First-principles data

Y-Fe-Ga compound Y4FeGa12 (space group Im-3m)
functional: r2SCAN
vibrational contribution to the free energy at 50 K: 26 meV/atom
vibrational contribution to the free energy at 100 K: 22 meV/atom
vibrational contribution to the free energy at 200 K: 1 meV/atom
vibrational contribution to the free energy at 298 K: -32 meV/atom
vibrational contribution to the free energy at 600 K: -174 meV/atom
vibrational contribution to the free energy at 1000 K: -424 meV/atom